DFT results

zinc-blende magnesium monosulfide, sulfur interstitial by r²SCAN with HSE06 band edges -> number of unpaired electrons in the +2 charge state 0.00, number of unpaired electrons in the +1 charge state 1, number of unpaired electrons in the 0 charge state 0.00, number of unpaired electrons in the -2 charge state 0.00
chalcopyrite ZnSiAs2 [I-42d] by r²SCAN -> nearest-neighbour Si–As distance 2.37 angstrom, nearest-neighbour Zn–As distance 2.45 angstrom
cubic Zn4Te3Se [#215], (100) facet, terminated by a half layer of Zn over TeSe, from the bulk band edges by r²SCAN+rVV10 -> ionization potential 5.27 eV
anorthite (CAS2) [#2], boron-on-silicon substitution, Wyckoff site 2i, x = 0.4, y = 0.76, z = 0.45 by r²SCAN with HSE06 band edges (remark: further charges may be stable) -> (0/-1) defect level above the top of the valence band 2.12 eV, (0/-1) defect level below the bottom of the conduction band 4.61 eV